DFT results

compound	symmetry	case	functional	result
tantalum disulphide	P6_3/mmc, no. 194	face: (0 0 1)	DFT (r2SCAN)	relative area of the most exposed facet family in the Wulff construction 89 %; Wulff shape elongation 1; proportion of the equilibrium crystal habit covered by {0001} faces 89 %
Ga3SbS6	R3, no. 146	-	hybrid DFT (HSE06)	computed min. direct gap 2.57 eV; computed fundamental gap including spin–orbit effects 2.33 eV
Sr6HfO8	Fm-3m, no. 225	-	DFT (r2SCAN)	bulk modulus 94 GPa
LiGe3P3	P4/m, no. 83	-	hybrid DFT (HSE06)	computed E_gap 1.8 eV
K2CuVSe4	Fddd	-	DFT (r2SCAN)	E_f -1.0 eV/atom
spinel cadmium dichromium tetraoxide	Fd-3m, no. 227	-	DFT (r2SCAN)	bulk modulus 186 GPa
ZrIr2Zn	Fm-3m	(331) surface	DFT (r2SCAN)	surface formation energy 2.4 J/m2
Ba4Bi2S7	R-3m, no. 166	-	HSE06 with spin-orbit coupling	computed E_gap 0.9 eV
Li2HfN2	P-3m1	-	DFT (r2SCAN)	E_f -1.4 eV/atom
LuPd(101) surface	Cmcm, no. 63	-	r²SCAN+rVV10	vacuum work function 3.6 eV
TaSbO5	P2/c	-	hybrid DFT (HSE06)	average volume per atom 12 Å^3/atom
Rb2CdO2	Pbcn, no. 60	-	hybrid DFT (HSE06)	computed min. direct gap 2.71 eV
Cs2BeSiH6	P3m1, no. 156	neutral vacancy on the silicon sublattice (VSi), Si-rich	DFT (r2SCAN)	defect formation enthalpy ΔHf 0.6 eV
CaHf2N3	P-3m1, no. 164	-	DFT (r2SCAN)	computed E_gap 0.0 eV
PdPtSi2	P21/m	(011) surface, sites: 2	RPA, on RPBE's structures	RPA adsorption energy of H -0.69 eV; CO adsorption energy (RPA) -0.11 eV; E_ads(H) − E_ads(CO) (RPA) -0.58 eV
KSc24Te27	P-62m, no. 189	-	r²SCAN+rVV10	computed E_gap 0.0 eV
BiIrSe(001) surface	Pbca, no. 61	-	DFT (r2SCAN)	ΔE_ads of undissociated H2 at the r²SCAN level -0.53 eV
Sr11PdTa8O32	P2	-	hybrid DFT (HSE06)	average volume per atom 15 Å^3/atom
kagome iron monostannide	-	hydrogen interstitial (H_i)	DFT (r2SCAN)	single-atom hydrogen binding energy in the host -0.06 eV; V(host + one H atom) − V(host) 0.2 Å3
full-Heusler Fe2NbAl	-	-	DFT (r2SCAN)	modulus of elasticity in shear 148 GPa; elastic modulus 365 GPa
Li2Mg22N7F25	Pmm2, no. 25	-	r²SCAN+rVV10	average volume per atom 11 Å^3/atom
LiZnSnSbO6	Pnn2	-	r²SCAN+rVV10	E_f -1.9 eV/atom
TaSn2	Fddd, no. 70	-	DFT (r2SCAN)	bulk modulus 112 GPa
Y3C4I2	C2, no. 5	-	rev-vdW-DF2	magnetic moment 0.0 μB/atom